crystal, space group, method, result
RbCrCl3, #15, PBE, maximum local moment m_max 3.30 μB; magnetization 0.00 T; energy of the lowest non-ferromagnetic order relative to the ferromagnetic state -51 meV per magnetic atom
LiFePt2, #123, r2SCAN, maximum local moment m_max 3.45 μB; magnetization 0.88 T; absolute spin polarisation at the Fermi level 48 %; energy of the lowest non-ferromagnetic order relative to the ferromagnetic state 5 meV per magnetic atom